theta-aluminum oxide (C2/m), pair made of a H interstitial and F on the O site, charge +1, spin 1/2, on the O site with 3 Al at a mean 1.83 Å, about C1 symmetry, nucleus: O with 3 Al at 1.77 to 1.87 Å, 2.28 Å from the atom with the most spin by DD-PBE0 on HSE06 geometries (remark: this charge is never the stable one) => isotropic ¹⁷O hyperfine coupling a -34.8 MHz, axial ¹⁷O hyperfine coupling b (A∥ = a + 2b) -6.12 MHz, quadrupole coupling eQVzz/h of ¹⁷O 3.31 MHz, net spin on the atom (in its Voronoi cell) 0.035 electrons
second transition state for cleavage of the Si–O bond in the SiO₂ cluster model Si(OSiH₃)(OH)₂-OSiH₃ by OH⁻ in water, 1 further explicit water, etchant at 1 mol/L, associative path; at this point: Si-O breaks by B3LYP-D4/C-PCM => Si-O distance (bond to the leaving group) 2.281 Å, magnitude of the imaginary frequency 161 cm-1
interface between SiO₂ and Si(001) in model 2, Si dangling bond (backed by three Si, a centre of the Pb family) with added H near the interface, 1.3 Å on the silicon side of interface no. 2 by r2SCAN (remark: one site in one model; this method missed its lab check) => Si-H bond length (charge state 0) 1.486 Å, harmonic Si-H stretch wavenumber (charge state 0) 2206 cm-1, anharmonic Si-H stretch wavenumber (charge state 0) 2141 cm-1, harmonic Si-D stretch wavenumber (charge state 0) 1587 cm-1, anharmonic Si-D stretch wavenumber (charge state 0) 1553 cm-1
baddeleyite (zirconium dioxide), Fe on the Zr site, net magnetization 5 μB (q = +1), 4 μB (q = 0) by HSE06 (remark: the spin is unsure; from an extrapolated curve; such values missed their lab check) => relaxation energy (charge +1, from the geometry of charge 0) 1.12 eV, Huang Rhys factor (charge +1, from the geometry of charge 0) 30
amorphous InGaZnO4 (cooled at 270 K/ps), O atom (neighbours Ga at 1.87 Å (which has 4 O), Zn at 2.06 Å (4 O), Ga at 2.18 Å (5 O), In at 2.23 Å (5 O)), defect-free, quenched sample 5, 1 eV broadening, energy scale calibrated to ZnO's measured peak by r²SCAN with half a core hole (remark: such values missed their lab check; a learned potential made the glass) => onset of the O K-edge absorption (where the cross-section reaches 0.25 Mb) 532.27 eV, centroid of the O K-edge absorption (over 528 to 548 eV) 538.61 eV, peak energy of the O K-edge absorption (1st of 2 peaks) 535.0 eV, peak energy of the O K-edge absorption (2nd of 2 peaks) 539.5 eV
rhodium (100) surface, bare before adsorption, with 0.9 × 10¹⁴ F atoms/cm² adsorbed, surface unit cell of 1.15 nm² by r²SCAN+rVV10 (remark: its electronic state is in doubt; this method missed its lab check on level shifts) => work function 5.39 eV, change in work function from the unmodified surface 0.18 eV
reaction of S(O)₂(OH)(OOH) with GeH(OH)₂(GeH₃) in water to give H₂SO₄ and GeH(OH)₂(OGeH₃), undissociated species, c = 1 mol/L, pure H2O as implicit solvent only by PBE0-D3(BJ)/SMD//B3LYP-D4 (remark: checked against only a few measurements) => Gibbs energy of reaction at 25 °C -379.1 kJ/mol
AlAs (F-43m) with Si on 6.25% of the As sites (1.4×10²¹ cm⁻³), periodic array of neutral dopants, at the undoped r2SCAN lattice, no spin-orbit coupling by HSE06 on r²SCAN geometries (remark: this method missed its lab check; the mass is rough, as the band is strongly mixed) => optical effective mass of the holes 0.533 m_e, unscreened plasma energy 1.88 eV
interstitial oxygen just below the silicon-terminated (021) surface of ZrSi₂, axis convention c < a < b, Γ_O = 1.6 nm⁻², preferred site 0–2.58 Å deep by RPBE on rescaled rev-vdW-DF2 geometries (remark: the same calculation in rev-vdW-DF2 missed its lab check on pure metals) => absorption energy (O taken from gaseous H2O minus H2, negative if exothermic) 0.82 eV, energy relative to O on the surface 1.90 eV
amorphous Ga2O3, Ga atom (bonded to 5 O; 3.39 Å from the defect) at interstitial H (charge -1; as a hydroxyl; nearest metals Ga at 2.3 Å, Ga at 2.5 Å, Ga at 2.7 Å, Ga at 2.8 Å and Ga at 3.0 Å) by HSE06 on r²SCAN geometries (remark: such values missed their lab check; a learned potential made the glass; metals trap two of the electrons; includes a lasting rearrangement of the glass) => quadrupole coupling C_Q of ⁷¹Ga 18.0 MHz
Ta/Au(111) (single adatom, 3% biaxial compression) by transition-state theory on r²SCAN+rVV10 (remark: not checked against measurements; the adatom is only metastable, as it can enter the surface; the adatom is metastable, as it's lower once it enters or rearranges the surface; functionals disagree on its spin; the prefactor is assumed, and may be tenfold off; only a scale, as the barrier is under 3 kT) => rate per path of exchange with a surface atom (100 °C) 4.2e+11 s⁻¹, rate per path of exchange with a surface atom (250 °C) 1.4e+12 s⁻¹, rate per path of exchange with a surface atom (400 °C) 2.8e+12 s⁻¹
rhombohedral BTO, Si on the Ba site by r²SCAN with HSE06 band edges => zero phonon line (hole capture at charge 0) 3.10 eV, relaxation energy (hole capture at charge 0) 1.18 eV, mean phonon energy (hole capture at charge 0) 68 meV, lower bound on the Huang Rhys factor (hole capture at charge 0) 17.4, classical barrier to nonradiative capture (hole capture at charge 0) 0.78 eV, emission width at 300 K (hole capture at charge 0) 0.72 eV
uncharged 180° domain wall in an SnS-type monolayer of Sn2STe (Sn and S above, Sn and Te below), periodic array of walls, two per 6 cells, starting from a row with the metal above by LDA (remark: not checked against measurements; the wall may be at a saddle, and functionals differ widely) => wall energy (negative if stripes are preferred) 28.46 meV/Å, peak polar displacement between the walls as a share of the uniform layer's 1.02
amorphous In-Ga-Zn-O (In:Ga:Zn = 2:1:3), O atom (neighbours Zn at 1.90 Å (which has 4 O), Zn at 1.92 Å (4 O), Zn at 1.99 Å (4 O), In at 2.19 Å (5 O)), defect-free, melt-quenched sample 7 by HSE06 ΔSCF on r²SCAN geometries (remark: not checked against measurements; a learned potential made the glass) => core-level O 1s binding-energy shift (relative to its element's mean in the defect-free film) 0.22 eV
single Ir adatom on bare C54-TiSi2(001) by rev-vdW-DF2 (remark: the same calculation in r2SCAN+rVV10 missed its lab check on metal adatoms; the adatom is metastable, as it's lower once it enters or rearranges the surface; the thin slab distorts; the surface is metastable, as it has a lower form) => adsorption energy from the free atom (negative if bound) -7.789 eV
bare GaN(101̄0), band of the symmetric C-H stretch of CH3 bonded to Si (the higher in wavenumber of 2 such; 2 modes per cell) at the reacting site after the step SiMe3(NMe2) → SiMe3* + NMe2*, 1.0 nm² supercell by PBEsol (remark: the product may have lower forms) => harmonic wavenumber (intensity-weighted mean) 2937 cm-1
rutile SnO2 (P42/mnm), Al on Sn's site next to In on Sn's site, charge -1, spin 1/2, about Cs symmetry, nucleus: O with 1 Al at 1.95 Å and 2 Sn at 2.05 to 2.06 Å, 2.68 Å from the atom with the most spin, mean of 2 alike by HSE06 => net p spin on the atom (in its PAW sphere) 0.024 electrons
rutile TiO2 (P42/mnm), Ag on Ti's site, charge -2, spin 1/2, about C2h symmetry, nucleus: O with 2 Ti at 1.87 to 1.92 Å and 1 Ag at 2.10 Å, 2.1 Å from the atom with the most spin, mean of 2 alike by HSE06 => isotropic ¹⁷O hyperfine coupling a -55.3 MHz, axial ¹⁷O hyperfine coupling b (A∥ = a + 2b) -21.6 MHz, quadrupole coupling eQVzz/h of ¹⁷O -3.58 MHz, field-gradient asymmetry η 0.76, net spin on the atom (in its Voronoi cell) 0.132 electrons, net s spin on the atom (in its PAW sphere) 0.007 electrons
A-lanthana, pair made of N on the O site and F on the O site, charge -1, spin 1/2, on the O site with 6 La at a mean 2.73 Å and the O site with 4 La at a mean 2.39 Å, about Cs symmetry, nucleus: La with 1 N at 2.33 Å, 5 O at 2.35 to 2.89 Å and 1 F at 2.82 Å, 3.73 Å from the atom with the most spin, mean of 2 alike by HSE06 (remark: hardly checked against measurements for such a metal; this charge is never the stable one; the defect's images may have set the spin's place; the orbital term is left out, and may be large; the isotropic part lacks core polarization) => principal ¹³⁹La hyperfine value (smallest in size) -9.49 MHz, principal ¹³⁹La hyperfine value (middle in size) -13.8 MHz, principal ¹³⁹La hyperfine value (largest in size) -16.4 MHz
surface formed by adsorbing 3.5 N per nm² on clean NiSi(010) (Miller indices in the Pnma cell whose shortest axis is b), surface unit cell of 1.13 nm² by r²SCAN+rVV10 (remark: a rebuilt layer, which a real surface needn't reach; from a provisional projection; the starting surface has a lower form) => mean ICOHP of the intact back bonds to Ni before the modification (surface Si bonded to 2 N of the added atoms) -2.08 eV, mean ICOHP of the intact back bonds to Ni after the modification (surface Si bonded to 2 N of the added atoms) -1.74 eV
α-PbO₂-type TiO₂ co-doped with 1 W on Ti sites and 2 N on O sites in 16 formula units, relaxed to zero stress, lowest-energy configuration sampled by LDA (remark: the same calculation in r2SCAN+rVV10 missed its lab check; these methods wrongly put other TiO2 phases below rutile; the α-PbO2-type cell's phonons weren't tested) => energy relative to the rutile phase -23.6 meV per formula unit
Y-doped layered hexagonal Al₀.₆₇Sc₀.₃₃N (16.7% of cation sites, layers held flat), pinned to the wurtzite polymorph's (0001) surface mesh, biaxial in-plane strain of +1%, cation disorder from a single Al₂₄Sc₁₆Y₈N₄₈ SQS by PBEsol (remark: not checked against measurements) => lattice constant a 3.447 Å, lattice constant c 4.556 Å
wurtzite aluminum nitride, pair made of a missing N atom and Y on the Al site, q = -2, S = 1/2, approximate Cs symmetry by PBEsol on HSE06 geometries => net spin on all the Al atoms 0.51 electrons, net spin on all the N atoms 0.26 electrons, net spin on all the Y atoms 0.24 electrons
amorphous In-Ga-Zn-O (In:Ga:Zn = 3:2:1), Zn atom (bonded to 4 O; 2.76 Å from the defect) at an O vacancy holding one H (charge -1; as H on metal; the missing O was bonded to 2 In and 2 Ga; nearest metals Ga at 1.6 Å, In at 2.1 Å, Ga at 2.2 Å, In at 2.8 Å and Zn at 3.4 Å) by HSE06 on r²SCAN geometries (remark: such values missed their lab check; a learned potential made the glass; it may ionize in a larger cell; metals trap two of the electrons, and in HSE06 such forms are almost never as stable as charge +1) => quadrupole coupling C_Q of ⁶⁷Zn 11.2 MHz